Computed values

crystal, system, theory, remark, "ΔE_rem (minimum over sites found, any ligands supplied by the surface) [eV]"
"GaN(10-10), with one OH on each top Ga and one H on each top N, after adsorbing 2.0 HF per nm²", "removal of one surface atom as NH3(g), 0.99 nm² cell", RPBE//r2SCAN+rVV10, "not checked against measurements; a rebuilt layer, which a real surface needn't reach; an upper bound", 0.07